| crystal | space group | case | method | remark | result |
|---|---|---|---|---|---|
| first transition state in the aqueous cleavage of the Ti-N bond of Ti(OH)3-NHTi(OH)3 (a cluster model of the oxidised surface of a nitride of Ti) by HO2⁻ (keeping its O-O bond) | - | 3 further explicit waters, etchant at 1 mol/L, a path on which the metal first binds the new group; at this point: Ti-O forms | ωB97M-V/SMD//B3LYP-D4 | - | Ti–N(leaving group) Wiberg bond index 0.61 |
| hafnon (HfSiO$_4$) | - | P–Al defect pair ($\mathrm{P_{Si}}$–$\mathrm{Al_{Si}}$), charge -1, spin 1/2, about C1 symmetry, nucleus: Hf with 8 O at 2.10 to 2.27 Å, 3.49 Å from the atom with the most spin | DD-PBE0 on HSE06 geometries | this charge is never the stable one; the isotropic part lacks core polarization | isotropic hyperfine coupling constant of ¹⁷⁷Hf -6.76 MHz; axial part (A∥ − A$_{iso}$)/2 of the ¹⁷⁷Hf hyperfine tensor 0.33 MHz |
| polar orthorhombic Hf$_{0.5}$Zr$_{0.5}$O$_2$ whose cation sites are 12.5% Gd and 6.25% Si, with 3.12% of the O sites vacant to compensate | - | stress-free, one quasi-random Hf13Zr13Gd4Si2O62 cell, single domain, axis 1 the long one and 3 along the polarization as counted from fluorite | DFT-LDA | not checked against measurements; a more distorted form of the stress-free polar phase is lower | d33 piezoelectric coefficient -3.5 pm/V; d31 piezoelectric coefficient 3.8 pm/V; d32 piezoelectric coefficient -2.3 pm/V; d15 piezoelectric coefficient 1.9 pm/V; d24 piezoelectric coefficient 13.9 pm/V; thin-film piezoelectric coefficient d33,f along c, substrate-clamped -3.10 pm/V |
| amorphous In-Ga-O with In:Ga = 1:1 | - | In atom (bonded to 5 O; 3.61 Å from the defect) at an O vacancy (charge 0; the missing O was bonded to 3 Ga; nearest metals Ga at 1.5 Å, Ga at 1.6 Å, Ga at 2.4 Å, In at 3.4 Å and Ga at 3.4 Å) | r2SCAN meta-GGA | such values missed their lab check, which had only other elements; a learned potential made the glass | quadrupole coupling constant C_Q of ¹¹⁵In -297 MHz; quadrupole asymmetry parameter η 0.75 |
| pristine (110) facet of rutile-type TiO$_2$ | - | Zn atom (in C2H5Zn; bonded to C, and to 2 O of the surface) of the adsorbed product of the step ZnEt2 → ZnEt* + Et*, coverage 0.87 per nm² | HSE06 ΔSCF on r2SCAN+rVV10 geometries | not checked against measurements; the product may have lower forms | Zn 2p3/2 core-level binding-energy shift relative to Zn with 2 C neighbours in gaseous DEZ -0.63 eV |
| reactant complex of the gas-phase protolysis Rh(MeCp)(chd) + HCOOH → Rh(HCOO)(chd) + MeCpH | - | singlet; MeCpH: 1-methylcyclopentadiene, chd: 1,3-cyclohexadiene | r2SCAN-D4//ωB97X-D3(BJ) | not checked against measurements | ΔH_298 with respect to the isolated reactants -30.4 kJ mol⁻¹ |
| freestanding (111)-oriented nonpolar Pbcn Hf$_{0.5}$Zr$_{0.5}$O$_2$ thin film with a thickness of 5 cation layers | - | indexed on a 4.9 × 5.7 × 5.2 Å cell, Hf and Zr in alternate planes, with 2 × (O replaced by NH) on each face per 48 Å² cell | r2SCAN on r2SCAN+rVV10 geometries | not checked against measurements; it may have no barrier to the lower form; only metastable | γ$_{surf}$ (mean of both faces, relative to the crystal and free NH3 and H2O at 0 K) 2.22 J/m2; relative energy (references: monoclinic P21/c bulk, free NH$_3$ and free H$_2$O, 0 K) 778.7 meV per cation |
| amorphous InGaZnO$_4$ with a surface OH density of 6.9 nm⁻² | - | reaction OH* + aniline → NHPh* + H2O (surface group's replacement), 1.16 nm² cell | transition-state theory on RPBE//r2SCAN+rVV10 | not checked against measurements; a higher saddle may lie on the way; one patch of a glass that a learned potential made; the barrier may be largely the molecule's release from another site; the products lie above the transition state; this method's largest rise lies between other states | log10 of the gas-surface reaction rate per available site (s⁻¹) at a reactant partial pressure of 1 Torr and 200 °C -4.7; log10 of the gas-surface reaction rate per available site (s⁻¹) at a reactant partial pressure of 1 Torr and 300 °C -3.9; log10 of the gas-surface reaction rate per available site (s⁻¹) at a reactant partial pressure of 1 Torr and 400 °C -3.3 |
| H-terminated Si(110) (one H per surface Si atom) | - | etch step (*Si)(*SiH)2SiBr + H2O(g) → (*Si)(*SiH)SiBr(OH) + *SiH2 (H2O breaking the Si-Si chain bond), 1.25 nm² cell | HSE06-D3(BJ)//r2SCAN+rVV10 with a ωB97M-V cluster correction | r2SCAN+rVV10 missed its lab check on barriers | E$_a$ (from the adsorbed state) 2.78 eV; transition-state energy minus the sum of the isolated reactant energies 2.60 eV; reverse activation energy 2.01 eV |
| Zr(NMe2)4 adsorbed on aminated monoclinic HfO2(001), with 3.8 bridging NH2 and 3.8 bridging OH per nm² | - | coverage 0.95 per nm², intact | r2SCAN+rVV10 | partly dissociated, with a bond stretched by over 18%; the surface is metastable, as it has a lower form | shortest Zr_ads–N_surf bond distance 2.80 angstrom; shortest N_ads–Hf_surf bond distance 2.38 angstrom; shortest Zr_ads–O_surf bond distance 2.14 angstrom; largest Δd(Zr-N) on adsorption 0.380 angstrom; largest Δd(C-N) on adsorption 0.028 angstrom; largest Δd(C-H) on adsorption -0.012 angstrom |
| α-quartz SiO2(10-10) with 7.6 vicinal silanols per nm² | - | etch step (*O)2Si(OH)2 + H2O(g) + H2O(g) → (*O)Si(OH)3 + *OH + H2O(g) (H2O breaking the Si-O back bond, with a second H2O as the proton's relay; once the site has reacted with 1 H2O), 1.31 nm² cell | transition-state theory on r2SCAN+rVV10 | this method missed its lab check on barriers; a higher saddle may lie on the way | decadic logarithm of the barrier-crossing rate constant in s⁻¹ from the adsorbed state at 25 °C -14.9; decadic logarithm of the barrier-crossing rate constant in s⁻¹ from the adsorbed state at 250 °C -3.8; decadic logarithm of the barrier-crossing rate constant in s⁻¹ from the adsorbed state at 600 °C 2.0 |
| rutile SnO2 | P42/mnm | Sc on Sn's site, net spin 1 μB at charge 0 and 0 μB at charge -1 | HSE06 hybrid DFT | - | mass-weighted displacement ΔQ between charge states 0 and -1 3.02 amu^½ Å; max. atomic displacement, 0/-1 0.16 angstrom |
| H$_2$O adsorbed on a (10-15) ruthenium surface already carrying 1.8 ethylcyclopentadienyl ligands per square nanometer | - | 1.69 nm² cell | rev-vdW-DF2 | this method missed its lab check on clean surfaces; the clean surface's cell may differ in width | change in adsorption energy relative to the clean surface (positive = weaker binding) 0.13 eV |
| non-crystalline In–Ga–Zn oxide with [In]:[Ga]:[Zn] = 2:1:3 | - | Zn atom (bonded to 4 O; to 5 O without the defect; 2.40 Å from the defect) at an O vacancy (charge +2; the missing O was bonded to 1 In, 1 Ga and 2 Zn; nearest metals Zn at 2.2 Å, Ga at 2.3 Å, Zn at 2.4 Å, In at 2.6 Å and Zn at 3.4 Å) | LAK on r2SCAN geometries | such values missed their lab check; a learned potential made the glass | zinc-67 quadrupolar coupling C_Q 36.4 MHz |
| SiH$_3$Cl adsorbed on Si-terminated NbSi$_2$(10-12) with 13.7 × 10¹⁴ atoms/cm² of predeposited Si | - | 1.53 nm² cell | RPBE//rev-vdW-DF2 | the same calculation in rev-vdW-DF2 missed its lab check on clean surfaces; the layer has a lower arrangement that the search missed | E$_{ads}$ (negative if bound) 0.19 eV |
| GaN(0001), with OH on three in four of the top Ga atoms and H2O on the rest | - | surface O atom (bonded to Ga, and to Si of the adsorbate; level with the adsorbate-free surface's top heavy atom) beside the adsorbed product of the step O-H* + Si2Cl6 → O-Si(SiCl3)Cl2* + HCl (SiCl3 = trichlorosilyl), coverage 0.95 per nm² | r2SCAN+rVV10 | the slab has an unscreened polarization field; the surface is metastable, as it has a lower form; the product may have lower forms | d(O–Ga) 1.84 angstrom; substrate–adsorbate bond distance d(O–Si) 1.58 angstrom |
| decomposition of surface-bound SiH$_2$I$_2$ to surface-bound SiH$_2$I and I on Si-terminated IrSi(011) (b < a < c) bearing an Si precoverage of 7.6 per nm² | - | 1.57 nm² cell | harmonic transition-state theory on rev-vdW-DF2 | this method missed its lab check on clean surfaces' barriers; the surface itself rearranges; DFT didn't follow the whole path | log10 of the reverse rate constant in s⁻¹ at 300 °C, per site at unit coverages 2.2 |
| cubic diamond (C) | - | Be at a substitutional site ($\mathrm{Be_{C}}$), charge +1, 3 unpaired electrons | r2SCAN + T-matrix | not checked against measurements; leaves out scattering by the defect's spin or reorientation | first (lowest) phonon-scattering resonance frequency, from phase shifts, whether sharp or broad 15 THz |
| pristine AlN(10-10) | - | ordered monolayer of the phosphonic acid C12H24F3O3P (R-PO(OH)2 → RPO3H* + H*, R = 12,12,12-trifluorododecyl, H* on a surface anion), 3.24 molecules per nm², 1 per cell | rev-vdW-DF2 | this kind of calculation missed its lab check; protons moved, so the layer isn't quite the equation's product | monolayer height, measured from the uncoated surface's highest atom to the molecules' highest atom with H omitted 13.3 angstrom |
| amorphous In-Zn oxide (In:Zn = 2:1) | - | O atom (bonded to 3 In and 1 Zn; 2.87 Å from the defect) at an O vacancy (charge +2; the missing O was bonded to 2 In and 2 Zn; nearest metals Zn at 2.1 Å, In at 2.4 Å, Zn at 2.5 Å, In at 2.7 Å and In at 3.2 Å) | HSE06 on r2SCAN geometries | such values missed their lab check; a learned potential made the glass | ¹⁷O quadrupolar coupling constant C_Q 3.35 MHz |
| O vacancy with 2 N in place of 2 O beside it near the interface of amorphous Al$_2$O$_3$ on amorphous SiO$_2$ | - | 1.2 Å into the amorphous Al2O3 from interface 1 | HSE06 hybrid DFT | one site in one model | total spin magnetization in charge state 0 0.00 μ_B |
| pristine GaP(110) | - | etch step *Ga + *PH2 + HF(g) → *Ga-F + PH3(g) (HF turning PH2 into PH3; once the site has reacted with 2 HF), 1.25 nm² cell | r2SCAN+rVV10 | not checked against measurements | adsorption energy E$_{ads}$ before reaction (negative = exothermic) -0.71 eV; ΣE(isolated products) − ΣE(isolated reactants) 0.39 eV; ΔE on going from isolated reactants to isolated products at the preferred site among those tested 0.19 eV; reaction energy before product desorption (relative to isolated reactants) -0.73 eV |
| adsorbate-free Ag(111) surface | - | ordered monolayer of the sulfonic acid C10H5F17O3S (R-SO3H → RSO3* + ½ H2, R = 1H,1H,2H,2H-perfluorodecyl), 2.78 molecules per nm², 1 per cell | rev-vdW-DF2 | this kind of calculation missed its lab check; such tilts were far too large | tail-group tilt (from surface normal) 48 deg |
| tetragonal PbTiO3 | P4mm | Pd on Ti's site | r2SCAN meta-GGA | this charge state isn't settled | QTAIM charge of the Pd atom with the defect in the +2 charge state 1.55 e |
| Ge substituted at the Ti position in non-crystalline Ti$_{38}$B$_{25}$N$_{37}$ | - | mean over sites | r2SCAN meta-GGA | not checked against measurements; a learned potential made the glass; other atoms move most in some hops; some hops don't start from their lowest state; sites were chosen for an easy hop of the host's atom | vacancy exchange barrier with a neighboring Ti vacancy 0.55 eV; vacancy-hop activation energy relative to Ti self-diffusion (migration barrier difference minus binding energy) -0.78 eV |
| amorphous In-Zn-O with In:Zn = 1:5 | - | In atom (with a share of the trapped electrons; neighbours O at 2.16, 2.18, 2.18 and 2.29 Å; nearest metal Zn at 2.65 Å; 2.1 Å from the defect) at an O vacancy holding one H (charge -1; as H on metal; the missing O was bonded to 1 In and 3 Zn; nearest metals Zn at 1.6 Å, Zn at 1.9 Å, In at 2.1 Å, Zn at 2.5 Å and Zn at 3.1 Å) | HSE06 ΔSCF on r2SCAN geometries | not checked against measurements; a learned potential made the glass; it may ionize in a larger cell; metals trap two of the electrons, and in HSE06 such forms are almost never as stable as charge +1; without the cell's charged background, about 0.2 eV higher per unit of positive charge | In 3d core-level binding energy shift relative to the In average in the defect-free film -0.71 eV |
| bare Pt(111) slab | - | Al atom (in C4H10AlO; bonded to O and C, and to 2 Pt of the surface) of the adsorbed product of the step AlMe2(OiPr) → AlMe(OiPr)* + Me*, coverage 0.94 per nm² | RPBE ΔSCF on r2SCAN+rVV10 geometries | its lab check passed, but had no case like this; the program warned about the relaxation's electronic state; its calibration, in a metal, may not carry over; the product may have lower forms | Al 2p3/2 core-level binding energy (CLBE, Fermi-level reference, aligned to one measured peak) 72.48 eV |
| gas-phase dissociation SiMe2(OtBu) → SiMe(OtBu) + CH3 | - | - | CCSD(T)//ωB97X-D3(BJ) | not checked against measurements | bond dissociation energy (BDE) at 0 K 2.17 eV |
| bare W(110) slab | - | surface W atom (bonded to 10 W, and to 2 Cl of the adsorbate; 0.1 Å above the adsorbate-free surface's top heavy atom) beside reacted SnCl4 (split into Sn (on W) and 4 × Cl (on W)), coverage 0.88 per nm² | r2SCAN+rVV10 | other products may be lower | shortest W-W bond distance 2.68 angstrom; d$_{max}$(W–W) 3.21 angstrom; d$_{min}$(W_surf–Cl_ads) 2.57 angstrom; maximum bond length r$_{max}$(W–Cl_ads) 2.61 angstrom |
| Mn substituting for Si at the (111) twin boundary in MnP-type NiSi | - | 0.88 solute atoms per nm² | r2SCAN + Landauer transport | this method missed its lab check on pure metals' clean boundaries; the solute hardly binds there; the solute's site lies off the boundary plane; what a magnetic solute adds depends strongly on the functional; may not be converged | spin-up RA product 3.18 fΩ m²; spin-down resistance-area product 3.17 fΩ m² |
| oxidation by H$_2$SO$_5$ in water of the Si-C bond of Si(OH)$_2$F-CH$_2$SiH$_3$, a molecular model of SiC or SiCO | - | 3 further explicit waters, etchant at 1 mol/L, its parts already together, multistep oxidation | ωB97M-V/C-PCM//B3LYP-D4 | this method missed its lab check | Gibbs free energy of the reactant complex relative to the separated reactants at 25 °C 19.9 kJ mol⁻¹; ΔG at 25 °C from the separated reactants to the first transition state (Si–O bond formation with hydrogen transfer) 74.1 kJ mol⁻¹; Gibbs energy of the addition intermediate at 25 °C measured from the isolated reactants 68.9 kJ mol⁻¹; ΔG(separated reactants → product complex) at 25 °C -296.4 kJ mol⁻¹ |
| luzonite Ga$_3$AlAs$_4$ | - | substitutional Be impurity at the Al site ($\mathrm{Be_{Al}}$), an ordered alloy | DD-RSH-CAM | this method missed its lab check | highest stable defect charge state 0.00 e; minimum stable charge state -1 e |